{"compound": "Ti2RhCu2Ge2Si2", "space_group": "P4/nmm, tetragonal", "system": "compare: mixture", "method": "BEEF-vdW", "energy of formation ΔEf at the BEEF-vdW level [eV per atom]": -0.404, "formation energy uncertainty from the BEEF-vdW ensemble [eV per atom]": 0.135, "ensemble error estimate for the energy with respect to the mixture of competing phases [meV per atom]": 29, "fraction of ensemble samples in which its formation from the competing phases is energetically favourable [%]": 0.00}
{"compound": "Nb3NiSi2", "space_group": "Pnma", "system": "compare: mixture", "method": "BEEF-vdW", "energy of formation ΔEf at the BEEF-vdW level [eV per atom]": -0.665, "formation energy uncertainty from the BEEF-vdW ensemble [eV per atom]": 0.138, "ensemble error estimate for the energy with respect to the mixture of competing phases [meV per atom]": 12, "fraction of ensemble samples in which its formation from the competing phases is energetically favourable [%]": 41}
{"compound": "Zr5O3", "space_group": "C2, monoclinic", "system": "compare: mixture", "method": "BEEF-vdW", "energy of formation ΔEf at the BEEF-vdW level [eV per atom]": -1.981, "formation energy uncertainty from the BEEF-vdW ensemble [eV per atom]": 0.188, "ensemble error estimate for the energy with respect to the mixture of competing phases [meV per atom]": 12, "fraction of ensemble samples in which its formation from the competing phases is energetically favourable [%]": 1}
{"compound": "SnTaO4", "space_group": "C2/c", "system": "compare: mixture", "method": "BEEF-vdW", "energy of formation ΔEf at the BEEF-vdW level [eV per atom]": -2.311, "formation energy uncertainty from the BEEF-vdW ensemble [eV per atom]": 0.241, "ensemble error estimate for the energy with respect to the mixture of competing phases [meV per atom]": 1, "fraction of ensemble samples in which its formation from the competing phases is energetically favourable [%]": 11}
{"compound": "LiRh2Al", "space_group": "Fm-3m, cubic", "system": "compare: mixture", "method": "BEEF-vdW", "energy of formation ΔEf at the BEEF-vdW level [eV per atom]": -0.675, "formation energy uncertainty from the BEEF-vdW ensemble [eV per atom]": 0.119, "ensemble error estimate for the energy with respect to the mixture of competing phases [meV per atom]": 27, "fraction of ensemble samples in which its formation from the competing phases is energetically favourable [%]": 30}
{"compound": "Ru2Pd3Sb5", "space_group": "Pnma, orthorhombic", "system": "compare: mixture", "method": "BEEF-vdW", "energy of formation ΔEf at the BEEF-vdW level [eV per atom]": -0.262, "formation energy uncertainty from the BEEF-vdW ensemble [eV per atom]": 0.127, "ensemble error estimate for the energy with respect to the mixture of competing phases [meV per atom]": 10, "fraction of ensemble samples in which its formation from the competing phases is energetically favourable [%]": 5}
{"compound": "VBSeS3", "space_group": "C2/m, monoclinic", "system": "compare: mixture", "method": "BEEF-vdW", "remark": "relaxed again to a volume 10% larger than its try's", "energy of formation ΔEf at the BEEF-vdW level [eV per atom]": -0.568, "formation energy uncertainty from the BEEF-vdW ensemble [eV per atom]": 0.073, "ensemble error estimate for the energy with respect to the mixture of competing phases [meV per atom]": 23, "fraction of ensemble samples in which its formation from the competing phases is energetically favourable [%]": 19}
{"compound": "kotulskite (PdTe)", "space_group": "P63/mmc, hexagonal", "system": "compare: mixture", "method": "BEEF-vdW", "energy of formation ΔEf at the BEEF-vdW level [eV per atom]": -0.316, "formation energy uncertainty from the BEEF-vdW ensemble [eV per atom]": 0.093, "ensemble error estimate for the energy with respect to the mixture of competing phases [meV per atom]": 31, "fraction of ensemble samples in which its formation from the competing phases is energetically favourable [%]": 37, "measured": "formation enthalpy = -39 kJ/mol (298 K)"}
{"compound": "Hf4S5", "space_group": "Cm, monoclinic", "system": "compare: mixture", "method": "BEEF-vdW", "energy of formation ΔEf at the BEEF-vdW level [eV per atom]": -1.496, "formation energy uncertainty from the BEEF-vdW ensemble [eV per atom]": 0.141, "ensemble error estimate for the energy with respect to the mixture of competing phases [meV per atom]": 7, "fraction of ensemble samples in which its formation from the competing phases is energetically favourable [%]": 52}
{"compound": "ScHf2N", "space_group": "P21/m, monoclinic", "system": "compare: mixture", "method": "BEEF-vdW", "energy of formation ΔEf at the BEEF-vdW level [eV per atom]": -0.899, "formation energy uncertainty from the BEEF-vdW ensemble [eV per atom]": 0.113, "ensemble error estimate for the energy with respect to the mixture of competing phases [meV per atom]": 40, "fraction of ensemble samples in which its formation from the competing phases is energetically favourable [%]": 9}
{"compound": "Ca2CoFe2N3", "space_group": "C2/c, monoclinic", "system": "compare: mixture", "method": "BEEF-vdW", "energy of formation ΔEf at the BEEF-vdW level [eV per atom]": -0.496, "formation energy uncertainty from the BEEF-vdW ensemble [eV per atom]": 0.201, "ensemble error estimate for the energy with respect to the mixture of competing phases [meV per atom]": 30, "fraction of ensemble samples in which its formation from the competing phases is energetically favourable [%]": 60}
{"compound": "SrO2", "space_group": "I4/mmm, tetragonal", "system": "compare: structure", "method": "BEEF-vdW", "energy of formation ΔEf at the BEEF-vdW level [eV per atom]": -1.952, "formation energy uncertainty from the BEEF-vdW ensemble [eV per atom]": 0.280, "standard deviation σ of ΔE vs. the lower-energy crystal structure in the trial report [meV per atom]": 8, "ensemble probability of being more stable than the lower-energy structure reported in its trial [%]": 0.00, "measured": "formation enthalpy = -633.4 kJ/mol, or -2.188 eV/atom (298 K)"}
{"compound": "LaTa5N4", "space_group": "C2/m, monoclinic", "system": "compare: mixture", "method": "BEEF-vdW", "energy of formation ΔEf at the BEEF-vdW level [eV per atom]": -0.957, "formation energy uncertainty from the BEEF-vdW ensemble [eV per atom]": 0.157, "ensemble error estimate for the energy with respect to the mixture of competing phases [meV per atom]": 13, "fraction of ensemble samples in which its formation from the competing phases is energetically favourable [%]": 0.00}
{"compound": "HfFeSi3", "space_group": "C2221", "system": "compare: mixture", "method": "BEEF-vdW", "energy of formation ΔEf at the BEEF-vdW level [eV per atom]": -0.531, "formation energy uncertainty from the BEEF-vdW ensemble [eV per atom]": 0.205, "ensemble error estimate for the energy with respect to the mixture of competing phases [meV per atom]": 26, "fraction of ensemble samples in which its formation from the competing phases is energetically favourable [%]": 43}
{"compound": "SrLa2NiTe5", "space_group": "Cm", "system": "compare: mixture", "method": "BEEF-vdW", "energy of formation ΔEf at the BEEF-vdW level [eV per atom]": -1.223, "formation energy uncertainty from the BEEF-vdW ensemble [eV per atom]": 0.105, "ensemble error estimate for the energy with respect to the mixture of competing phases [meV per atom]": 16, "fraction of ensemble samples in which its formation from the competing phases is energetically favourable [%]": 0.00}
{"compound": "Mg2IrO4", "space_group": "Imma, orthorhombic", "system": "compare: mixture", "method": "BEEF-vdW", "energy of formation ΔEf at the BEEF-vdW level [eV per atom]": -1.847, "formation energy uncertainty from the BEEF-vdW ensemble [eV per atom]": 0.323, "ensemble error estimate for the energy with respect to the mixture of competing phases [meV per atom]": 21, "fraction of ensemble samples in which its formation from the competing phases is energetically favourable [%]": 1}